1. trigonal In2Se3 [No. 164]: HSE06 + spin-orbit coupling intrinsic conductivity normalised by the relaxation time τ at 300 K 7.7e-05 ×10¹⁸ per Ω m s
2. tetragonal Nb3Ba2CsO10 [No. 123]: r²SCAN + spin-orbit coupling intrinsic electrical conductivity in the a direction divided by the relaxation time at 900 K 0.00013 ×10¹⁸ per Ω m s
3. monoclinic GaLa2N3 [No. 15]: r²SCAN + spin-orbit coupling intrinsic conductivity normalised by the relaxation time τ at 900 K 2.4e-05 ×10¹⁸ per Ω m s
4. Sr2CaTe3 [P-3m1]: HSE06 + spin-orbit coupling intrinsic conductivity normalised by the relaxation time τ at 900 K 1.9e-05 ×10¹⁸ per Ω m s
5. TlSbP2S6 [P21]: r²SCAN + spin-orbit coupling intrinsic conductivity normalised by the relaxation time τ at 900 K 1.9e-05 ×10¹⁸ per Ω m s
6. orthorhombic ZrInCuS3 [No. 63]: r²SCAN + spin-orbit coupling (remark: The undoped crystal's own electrons and holes change the coefficient by 10 μV/K or more up to 10¹⁸ per cm³ at 600 K and up to 10¹⁹ at 900 K, and the second set's often at heavier doping and lower temperature too. Those values hang on the gap, and on giving electrons and holes the same relaxation time. r2SCAN usually makes a gap too narrow. HSE06 gives these bands a gap of 1.14 eV) intrinsic conductivity normalised by the relaxation time τ at 300 K 3.5e-06 ×10¹⁸ per Ω m s
7. monoclinic GeNb2O6 [No. 9]: r²SCAN + spin-orbit coupling intrinsic conductivity normalised by the relaxation time τ at 900 K 2.9e-05 ×10¹⁸ per Ω m s
8. Ge2TeSe [R-3m]: HSE06 + spin-orbit coupling intrinsic conductivity normalised by the relaxation time τ at 300 K 0.00038 ×10¹⁸ per Ω m s, intrinsic conductivity normalised by the relaxation time τ at 600 K 0.11 ×10¹⁸ per Ω m s, intrinsic conductivity normalised by the relaxation time τ at 900 K 1.1 ×10¹⁸ per Ω m s
9. monoclinic Sr5Si2N6 [No. 15]: r²SCAN + spin-orbit coupling electrical conductivity per relaxation time σ/τ of the undoped material in its most conductive direction at 900 K 7.5e-05 ×10¹⁸ per Ω m s, undoped σ/τ along the second-best conducting axis at 900 K 7.1e-05 ×10¹⁸ per Ω m s, electrical conductivity divided by relaxation time (undoped, third-best conducting axis, 900 K) 5.9e-05 ×10¹⁸ per Ω m s
10. tetragonal TiGeO3 [No. 87]: r²SCAN+U + spin-orbit coupling intrinsic conductivity normalised by the relaxation time τ at 900 K 2e-05 ×10¹⁸ per Ω m s
11. rhombohedral As8Te9 [No. 166]: r²SCAN + spin-orbit coupling (remark: The undoped crystal's own electrons and holes change the coefficient by 10 μV/K or more up to 10¹⁹ per cm³ at 300 K, up to 10²⁰ at 600 K and up to 10²⁰ at 900 K, and the second set's often at heavier doping and lower temperature too. Those values, of which some even have their sign reversed, hang on the overlap, and on giving electrons and holes the same relaxation time. r2SCAN can close a real gap. HSE06 gives these bands no gap) relaxation-time-normalized electrical conductivity of the undoped crystal parallel to the c axis at 300 K 1.0 ×10¹⁸ per Ω m s
12. tetragonal SrB2C2 [No. 140]: HSE06 + spin-orbit coupling intrinsic electrical conductivity in the a direction divided by the relaxation time at 600 K 0.0032 ×10¹⁸ per Ω m s, intrinsic electrical conductivity in the a direction divided by the relaxation time at 900 K 0.094 ×10¹⁸ per Ω m s, relaxation-time-normalized electrical conductivity of the undoped crystal parallel to the c axis at 600 K 0.0016 ×10¹⁸ per Ω m s, relaxation-time-normalized electrical conductivity of the undoped crystal parallel to the c axis at 900 K 0.048 ×10¹⁸ per Ω m s
13. rhombohedral ordered Mg0.2Cd0.8Se [No. 160]: r²SCAN + spin-orbit coupling intrinsic conductivity normalised by the relaxation time τ at 600 K 2.7e-05 ×10¹⁸ per Ω m s
14. Bi4GeTe7 [P-3m1]: HSE06 + spin-orbit coupling relaxation-time-normalized electrical conductivity of the undoped crystal parallel to the c axis at 300 K 0.033 ×10¹⁸ per Ω m s, relaxation-time-normalized electrical conductivity of the undoped crystal parallel to the c axis at 600 K 0.31 ×10¹⁸ per Ω m s, relaxation-time-normalized electrical conductivity of the undoped crystal parallel to the c axis at 900 K 0.91 ×10¹⁸ per Ω m s
15. orthorhombic WSnO4: HSE06 + spin-orbit coupling intrinsic electrical conductivity in the a direction divided by the relaxation time at 900 K 8.3e-05 ×10¹⁸ per Ω m s, intrinsic σ/τ along b at 900 K 1e-05 ×10¹⁸ per Ω m s, relaxation-time-normalized electrical conductivity of the undoped crystal parallel to the c axis at 900 K 4.1e-05 ×10¹⁸ per Ω m s
16. orthorhombic ZnCu2GeSe2S2 [No. 42]: HSE06 + spin-orbit coupling intrinsic conductivity normalised by the relaxation time τ at 600 K 6.1e-05 ×10¹⁸ per Ω m s, intrinsic conductivity normalised by the relaxation time τ at 900 K 0.0047 ×10¹⁸ per Ω m s
17. Ba3Zr2S7 [I4/mmm]: HSE06 + spin-orbit coupling intrinsic conductivity normalised by the relaxation time τ at 600 K 6.8e-05 ×10¹⁸ per Ω m s, intrinsic conductivity normalised by the relaxation time τ at 900 K 0.0068 ×10¹⁸ per Ω m s
18. Mg2Pb [Fm-3m]: HSE06 + spin-orbit coupling intrinsic conductivity normalised by the relaxation time τ at 300 K 22 ×10¹⁸ per Ω m s, intrinsic conductivity normalised by the relaxation time τ at 600 K 27 ×10¹⁸ per Ω m s, intrinsic conductivity normalised by the relaxation time τ at 900 K 34 ×10¹⁸ per Ω m s
19. trigonal Cd2SrP2 [No. 164]: HSE06 + spin-orbit coupling intrinsic electrical conductivity in the a direction divided by the relaxation time at 900 K 0.00061 ×10¹⁸ per Ω m s, relaxation-time-normalized electrical conductivity of the undoped crystal parallel to the c axis at 900 K 0.00033 ×10¹⁸ per Ω m s
20. orthorhombic Zn7P10 [No. 43]: r²SCAN + spin-orbit coupling intrinsic σ/τ along b at 900 K 0.00021 ×10¹⁸ per Ω m s
21. trigonal Ba3Te2Se [No. 164]: HSE06 + spin-orbit coupling intrinsic electrical conductivity in the a direction divided by the relaxation time at 900 K 2.1e-05 ×10¹⁸ per Ω m s, relaxation-time-normalized electrical conductivity of the undoped crystal parallel to the c axis at 900 K 1.7e-05 ×10¹⁸ per Ω m s
22. rhombohedral CuBiP2Se6 [No. 148]: r²SCAN + spin-orbit coupling (remark: The undoped crystal's own electrons and holes change the coefficient by 10 μV/K or more up to 10¹⁸ per cm³ at 900 K, and the second set's often at heavier doping and lower temperature too. Those values hang on the gap, and on giving electrons and holes the same relaxation time. r2SCAN usually makes a gap too narrow) intrinsic electrical conductivity in the a direction divided by the relaxation time at 600 K 8.6e-05 ×10¹⁸ per Ω m s, relaxation-time-normalized electrical conductivity of the undoped crystal parallel to the c axis at 600 K 2e-05 ×10¹⁸ per Ω m s
23. trigonal ordered In0.25Ga0.75N [No. 156]: HSE06 + spin-orbit coupling intrinsic conductivity normalised by the relaxation time τ at 900 K 7e-05 ×10¹⁸ per Ω m s
24. tetragonal GaCd2CuSe4 [No. 121]: HSE06 + spin-orbit coupling intrinsic electrical conductivity in the a direction divided by the relaxation time at 900 K 0.0022 ×10¹⁸ per Ω m s, relaxation-time-normalized electrical conductivity of the undoped crystal parallel to the c axis at 900 K 0.0021 ×10¹⁸ per Ω m s
25. Zn2In2S5 [P63mc]: HSE06 + spin-orbit coupling relaxation-time-normalized electrical conductivity of the undoped crystal parallel to the c axis at 600 K 0.00094 ×10¹⁸ per Ω m s
26. Ag3VSe2S2 [Cmm2]: HSE06 + spin-orbit coupling (remark: The electrons are so heavy that they may hop rather than move in bands, which the calculation assumes) intrinsic conductivity normalised by the relaxation time τ at 900 K 0.0011 ×10¹⁸ per Ω m s
27. orthorhombic BaTeS3 [No. 62]: r²SCAN + spin-orbit coupling intrinsic conductivity normalised by the relaxation time τ at 900 K 2.3e-05 ×10¹⁸ per Ω m s
28. trigonal Mo2WTe2Se4 [No. 156]: r²SCAN + spin-orbit coupling (remark: The undoped crystal's own electrons and holes change the coefficient by 10 μV/K or more up to 10¹⁹ per cm³ at 600 K and up to 10²⁰ at 900 K, and the second set's often at heavier doping and lower temperature too. Those values, of which some even have their sign reversed, hang on the gap, and on giving electrons and holes the same relaxation time. r2SCAN usually makes a gap too narrow. HSE06 gives these bands a gap of 0.69 eV) relaxation-time-normalized electrical conductivity of the undoped crystal parallel to the c axis at 300 K 1.2e-08 ×10¹⁸ per Ω m s, relaxation-time-normalized electrical conductivity of the undoped crystal parallel to the c axis at 600 K 0.00022 ×10¹⁸ per Ω m s, relaxation-time-normalized electrical conductivity of the undoped crystal parallel to the c axis at 900 K 0.0090 ×10¹⁸ per Ω m s
29. Ti3Pt4Sb4 [I-42m]: HSE06 + spin-orbit coupling intrinsic conductivity normalised by the relaxation time τ at 900 K 0.0027 ×10¹⁸ per Ω m s
30. tsumoite (BiTe): r²SCAN + spin-orbit coupling (remark: The undoped crystal's own electrons and holes change the coefficient by 10 μV/K or more up to 10²⁰ per cm³ at 300 K, up to 10²⁰ at 600 K and up to 10²⁰ at 900 K, and the second set's often at heavier doping and lower temperature too. Those values, of which some even have their sign reversed, hang on the overlap, and on giving electrons and holes the same relaxation time. r2SCAN can close a real gap. HSE06 gives these bands no gap) intrinsic conductivity normalised by the relaxation time τ at 300 K 6.6 ×10¹⁸ per Ω m s, intrinsic conductivity normalised by the relaxation time τ at 600 K 10 ×10¹⁸ per Ω m s, intrinsic conductivity normalised by the relaxation time τ at 900 K 14 ×10¹⁸ per Ω m s
31. γ-GaSe [No. 160]: r²SCAN + spin-orbit coupling intrinsic conductivity normalised by the relaxation time τ at 600 K 5.3e-06 ×10¹⁸ per Ω m s
32. hexagonal ordered InSe0.75S0.25 [No. 186]: r²SCAN + spin-orbit coupling (remark: The undoped crystal's own electrons and holes change the coefficient by 10 μV/K or more up to 10¹⁸ per cm³ at 900 K, and the second set's often at heavier doping and lower temperature too. Those values hang on the gap, and on giving electrons and holes the same relaxation time. r2SCAN usually makes a gap too narrow. HSE06 gives these bands a gap of 1.25 eV) intrinsic electrical conductivity in the a direction divided by the relaxation time at 600 K 0.00033 ×10¹⁸ per Ω m s, intrinsic electrical conductivity in the a direction divided by the relaxation time at 900 K 0.012 ×10¹⁸ per Ω m s, relaxation-time-normalized electrical conductivity of the undoped crystal parallel to the c axis at 600 K 0.00075 ×10¹⁸ per Ω m s